Calculated properties

## indium gallium oxide (amorphous, 3 In per 1 Ga), In atom (bonded to 6 O; 3.60 Å from the defect) at an O vacancy holding one H (charge -1; as H on metal; the missing O was bonded to 4 In; nearest metals Ga at 1.6 Å, In at 2.2 Å, In at 2.3 Å, In at 2.6 Å and In at 3.7 Å)
r2SCAN results
remark: not checked against measurements; a learned potential made the glass; it may ionize in a larger cell; metals trap two of the electrons, and in HSE06 such forms are almost never as stable as charge +1; without the cell's charged background, about 0.2 eV higher per unit of positive charge; with the core hole its sign may differ
initial-state In 1s core-level shift (CLS) from the mean In binding energy in the defect-free film: 0.11 eV
initial-state contribution to the In 1s binding energy shift, referenced to the same atom with no defect present: 0.06 eV

## V_O filled by two H in amorphous In-Ga-Zn-O, In:Ga:Zn = 3:1:2, mean across sites
HISS results
remark: a learned potential made the glass; not checked against measurements; in r2SCAN it would probably ionise first at some sites
min. hopping barrier (single hop), H moving among metals, charge state 0: 0.68 eV

## the reaction SiH2F2* → SiHF2* + H* on Ni-terminated δ-Ni2Si(100) (axes b < a < c)
rev-vdW-DF2 results
remark: not checked against measurements
reaction energy at infinite separation of the adsorbed species: 0.05 eV

## gas-phase reaction RhI3 → RhI2 + I
ωB97M(2)//PBE0-D3(BJ) results
remark: not checked against measurements; a ground state's spin is unsure
reaction enthalpy for bond cleavage at 298 K: 195.8 kJ mol⁻¹